Within ωB97M-V/SMD//B3LYP-D4 with no outer waters, the [Cu(NO3)(OH)(H2O)4] species in an aqueous medium (octahedral, doublet, ligand bound by 1 O; ligand, in any protonation state: nitrate) is found to have a Cu–O(ligand) WBI of 0.16, a bond order between copper and coordinated OH⁻ from Wiberg analysis of 0.36, a min. Cu–O(aqua) Wiberg bond order (WBO) of 0.06 and a largest Cu–water Wiberg bond order of 0.15.